DFT results

## orthorhombic GeSSeSn (space group Pmc2$_1$, orthorhombic), nanosheet, 1 layer
GLLB-SC results
theoretical energy band gap: 1.9 eV

## tetragonal AgZr$_2$(001) surface (space group I4/mmm, tetragonal), 18.2 Å film
DFT-PBE results
specific surface energy: 2.3 J/m^2

## CrTaO4 (space group I41md), (110) surface, 7.0 Å film
r²SCAN+rVV10 results
E$_{vac}$ − E$_{CBM}$: 5.1 eV

## dhcp aluminum(0001) surface, 11.8 Å film
DFT-PBE results
mean nearest-neighbour (NN) spacing: 2.840 Å
distance between the top and bottom atomic planes of the slab: 9.478 Å
smallest interatomic separation: 2.840 Å

## tetragonal InLa$_2$Ni$_2$ (space group P4/mbm, tetragonal)
DFT-r2SCAN results
E$_{form}$: -0.5 eV atom⁻¹

## 4H-germanium, V$_{Ge}^{0}$ (site 2 of 2), under -3% of biaxial strain in the (0001) plane, 32-atom cell, from the pure elements
Tersoff (force field) results
ΔE$_f$: 3.6 eV

## monoclinic aluminum tantalate (AlTaO$_4$) (space group C2/m, monoclinic), V$_{Al}^{0}$, 36-atom cell, from the pure elements
SevenNet-l3i5 (machine-learned potential) results
ΔE$_f$: 12.0 eV

## orthorhombic Ge$_4$SiSn(100) surface (space group Imm2, orthorhombic), 8.2 Å film, hydrogen-capped
DFT-PBE results
remark: doubtful: it includes the strain energy of another functional's geometry
surface formation energy with respect to the bulk and H$_2$ molecules: 0.319 J/m^2

## NbW (space group Cmmm), (010) surface, 6.7 Å film
DFT-PBE results
remark: doubtful: it includes the strain energy of another functional's geometry
specific surface energy: 2.7 J/m^2

## trigonal C$_3$Nb$_2$Ti (space group P$\bar{3}$m1, trigonal)
LAK results
density of states N(E) averaged over approximately E$_F$ ± 0.4 eV: 0.324 states/eV per atom

## cubic Rh$_2$Y (space group Fd$\bar{3}$m, cubic), La$_{Y}$, 25% La
DFT-PBEsol results
density of states N(E) averaged over approximately E$_F$ ± 0.4 eV: 0.698 states/eV per atom

## CdSnSb2, (11-20) film, about 7 Å thick (on the ordered crystal's own axes), with P for the outermost Sb
DFT-PBEsol results
E$_{vac}$ − E$_F$: 4.8 eV

## Au2Ag3Cu3 (space group P4mm), Pt substituting for Au (next to 4 Ag and 8 Cu), 1 in 8
DFT-PBEsol results
density of states N(E) averaged over approximately E$_F$ ± 0.4 eV: 0.263 states/eV per atom

## wurtzite indium antimonide(10$\bar{1}$0) surface (space group P6$_3$mc, hexagonal), 8.1 Å film
WC results
IP: 4.6 eV
measured: InSb (F-43m): ionisation energy = 4.77 eV

## Pt2Mo-type VNi2 (space group Immm), (010) surface, 8.9 Å film
MEAM (force field) results
specific surface energy: 2.5 J/m^2

## 6H-cadmium iodide (space group P$\bar{3}$m1, trigonal), nanosheet, 1 layer
DFT-PBEsol results
IP: 6.3 eV